{"compound": "BaMg₉Rh₂", "space_group": "I4₁/amd, No. 141", "method": "r²SCAN", "shear modulus [GPa]": 25, "Young's modulus [GPa]": 63}
{"compound": "InSbS₂", "space_group": "P2₁/m, No. 11", "method": "r2SCAN+rVV10", "shear modulus [GPa]": 17, "Young's modulus [GPa]": 46}
{"compound": "AgIn₁₆Nb₁₅O₄₈", "space_group": "P1, No. 1", "method": "r2SCAN+rVV10", "shear modulus [GPa]": 24, "Young's modulus [GPa]": 61}
{"compound": "W₂Al", "space_group": "P3̄m1, No. 164", "method": "r²SCAN", "shear modulus [GPa]": 106, "Young's modulus [GPa]": 278}
{"compound": "Ag₁₆RhSn₇Se₁₆S₈", "space_group": "Pm, No. 6", "method": "r2SCAN+rVV10", "shear modulus [GPa]": 11, "Young's modulus [GPa]": 31}
{"compound": "rocksalt scandium phosphide", "method": "r2SCAN+rVV10", "shear modulus [GPa]": 71, "Young's modulus [GPa]": 174}
{"compound": "Y₂Pd₅Au₅", "space_group": "C2/m, No. 12", "method": "r²SCAN", "shear modulus [GPa]": 40, "Young's modulus [GPa]": 110}
{"compound": "Ti6CO2", "space_group": "P-31m", "method": "PBEsol", "shear modulus [GPa]": 84, "Young's modulus [GPa]": 220}
{"compound": "PmAgBi₂", "space_group": "P4/nmm, No. 129", "method": "r2SCAN+rVV10", "shear modulus [GPa]": 29, "Young's modulus [GPa]": 77}
{"compound": "LiEr3In4", "space_group": "P4/mmm", "method": "r2SCAN+rVV10", "shear modulus [GPa]": 34, "Young's modulus [GPa]": 86}
{"compound": "Ta4CN", "space_group": "P-3m1", "method": "r²SCAN", "shear modulus [GPa]": 136, "Young's modulus [GPa]": 351}
{"compound": "SrNiAl4", "space_group": "Cmcm", "method": "r²SCAN", "shear modulus [GPa]": 57, "Young's modulus [GPa]": 135}